r2SCAN meta-GGA predicts that TbIr2Si2 (space group No. 139) has a density of states within about 0.2 eV of the Fermi energy of 0.389 states/eV per atom, a spin polarization around the Fermi energy of -21.79 % and a max. atomic spin moment m_s of 5.871 μ_B. Measurements on it find an ordered moment of 8.1 μB (I, for Tb).